At the a constant relaxation time in r2SCAN with spin-orbit coupling level, hexagonal SrCuAs (P63/mmc, No. 194) (temperature: 300) shows a Seebeck coefficient α (no doping, 300 K) of 60 μV K⁻¹.